Calculated properties

r²SCAN gives B4Eu2Rh4Ru (#69) a shear modulus μ of 92 GPa and a tensile modulus of 236 GPa.

GGA-PBE gives DyAuIn (P-62m) a shear modulus μ of 39.4 GPa and a tensile modulus of 102 GPa.

r²SCAN predicts that Cs3BAs2 (C2/c) has a shear modulus μ of 6 GPa and a tensile modulus of 17 GPa.

r²SCAN gives PaTi2O2 (Cmmm) a shear modulus μ of 115 GPa and a tensile modulus of 288 GPa.